Q: What does DFT-PBEsol give for the (11-20) trigonal Hg2CdS3 surface (P3m1) (slab thickness = 8.3 Å)?
A: The electron affinity χ is 4.7 eV.

Q: What does DFT-r2SCAN give for the (100) surface of NaMgF3 (Pnma) (11.0 Å film)?
A: The electron affinity χ is 1.7 eV.

Q: What does DFT-PBEsol give for a 2D sheet of ordered In0.5Ga0.5S (remark: doubtful)?
A: The electron affinity χ is 4.6 eV.

Q: What does DFT-r2SCAN give for the (010) orthorhombic AlBN2 surface (Pmc2_1) (slab thickness = 10.1 Å)?
A: The electron affinity χ is 2.8 eV.

Q: What does HSE06@PBE give for a sheet of Mo3S5Se (Cm) (2 layers) (remark: doubtful)?
A: The electron affinity χ is 4.0 eV.

Task: estimate the PBE+D3(BJ) result for the (100) tetragonal GaIn2As3 surface (I-4m2) (slab thickness = 4.2 Å).
Answer: electron affinity χ 3.9 eV

Q: What does HSE06@PBE give for a 2D sheet of GeSSe (remark: doubtful)?
A: The electron affinity χ is 5.4 eV.

Q: What does DFT-PBEsol give for the (100) orthorhombic AlFeF5 surface (Immm) (slab thickness = 7.2 Å)?
A: The electron affinity χ is 4.4 eV.

Task: estimate the HSE06@PBE result for the (0001) surface of α-Ga2O3 (R-3c) (9.0 Å film).
Answer: electron affinity χ 3.6 eV
In the lab, Ga2O3 (C2/m) shows an electron affinity of 4 eV (approximate).

Task: estimate the DFT-PBEsol result for the (11-20) surface of WSiC2 (P63mc) (6.2 Å film).
Answer: electron affinity χ 4.8 eV

Task: estimate the rev-vdW-DF2 result for a 2D sheet of monoclinic PdPtS4 (P2/m) (1-layer).
Answer: electron affinity χ 5.4 eV

Task: estimate the DFT-PBEsol result for the point defect Se_{S} in a sheet of GaS (site fraction 1/18).
Answer: electron affinity χ 3.8 eV